Computed values

compound	space group	measured	theory	remark	E<sub>form</sub> [eV/atom]
MgSeO<sub>4</sub>	I-4, #82	MgSeO4 (phase not stated): formation enthalpy = -968.51 kJ/mol (298 K)	DFT (LDA)	doubtful: it includes the strain energy of another functional's geometry	-1.64
Ge4S3SeTe4	P3m1	-	rVV10	-	-0.07
LaTeF	R-3m, #166	-	LAK	doubtful: it includes the strain energy of another functional's geometry	-2.97
Sr<sub>2</sub>Nb<sub>2</sub>O<sub>7</sub>	Cmc2<sub>1</sub>, #36	-	DFT (r2SCAN)	-	-3.20
ordered MgGe<sub>0.5</sub>Sn<sub>0.5</sub>	I4/mmm, #139	-	SCAN+rVV10	-	-0.13
Hf2MoRu	P4/mmm	-	DFT (LDA)	-	-0.38
YGaO<sub>3</sub>	R3c, #161	-	BLYP	doubtful: it includes the strain energy of another functional's geometry	-2.68
LiGaO<sub>2</sub>	I-42d, #122	-	hybrid DFT (HSE06)	-	-2.13
In<sub>2</sub>Ga<sub>4</sub>TeS<sub>3</sub>Se<sub>2</sub>	Cm, #8	-	MACE-MPA-0+D3(BJ) (machine-learned potential)	-	-0.51
LiSi<sub>2</sub>As<sub>3</sub>	Imm2, #44	-	r2SCAN+SOC	-	-0.27
Ba<sub>2</sub>LaTaO<sub>6</sub>	R-3, #148	-	MACE-MPA-0+D3(BJ) (machine-learned potential)	-	-3.33
ordered Mg<sub>0.4</sub>Cd<sub>0.2</sub>Hg<sub>0.2</sub>Zn<sub>0.2</sub>Te	Cm, #8	-	DFT-PBEsol	-	-0.50
Hf<sub>2</sub>GaAs<sub>3</sub>	P-4m2, #115	-	SCAN	-	-0.78
Ba2ZnIn	P4/mmm	-	hybrid DFT (HSE06)	-	-0.30
ordered Ga<sub>0.75</sub>Al<sub>0.25</sub>P<sub>0.25</sub>As<sub>0.75</sub>	P3m1, #156	-	DFT (LDA)	doubtful: it includes the strain energy of another functional's geometry	-0.35
InGa3N3Sb	P3m1	-	hybrid DFT (HSE06)	-	-0.06
MgAuZn	Pm, #6	-	AM05	doubtful: it includes the strain energy of another functional's geometry	-0.31
Mo<sub>2</sub>GeN	P6<sub>3</sub>/mmc, #194	-	hybrid DFT (HSE06)	-	0.02
Y<sub>3</sub>TiN<sub>4</sub>	Cmmm, #65	-	r2SCAN-L	-	-1.80
BaNiBiO<sub>6</sub>	P312, #149	-	hybrid DFT (HSE06)	-	-1.01
RuAsTe	P2<sub>1</sub>/c, #14	-	vdW-DF3-opt2	doubtful: it includes the strain energy of another functional's geometry	-0.39
HfSnSe<sub>3</sub>Te	P3m1, #156	-	hybrid DFT (HSE06)	doubtful: it includes the strain energy of another functional's geometry	-0.82
ordered AlSCl<sub>0.5</sub>Br<sub>0.5</sub>	Cm, #8	-	rSCAN	doubtful: it includes the strain energy of another functional's geometry	-1.43
ordered InAs<sub>0.75</sub>Sb<sub>0.25</sub>	P-4m2, #115	-	PET-OMAD-S (machine-learned potential)	-	-0.16